DFT results

Formula	Space group	System	Method	Remark	Result
Ni3Pd	Pmmn	-	SCAN	doubtful: it includes the strain energy of another functional's geometry	formation energy per atom 0.05 eV per atom
monoclinic NiPtGe	No. 6	+1.6% biaxial strain in the (010) plane	DFT (PBE)	-	a 6.601 angstrom; lattice parameter b 3.528 angstrom; lattice parameter c 7.459 angstrom; volumetric mass density 12.48 g cm⁻³; mean nearest-neighbour (NN) spacing 2.404 angstrom; minimum first-shell distance around Ge 2.297 angstrom
monoclinic Sn3S2Se4	No. 12	C2/m order with 44% unlike pairs	PBE+D3(BJ)	-	mean atomic volume 24.6 Å^3/atom
Pb3C2Ge	P21	-	DFT (r2SCAN)	-	calculated energy band gap 0.00 eV